crystal; space group; case; method; result
zirconium tantalum niobium nitride (Zr₂TaNbN₄); #25; Ti dopant on a Nb site (Ti_{Nb}), 1 in 4; PBEsol; substitutional energy -0.84 eV
Al2AsSb; Cm; -; PBE; volume 26.7 Å³ per atom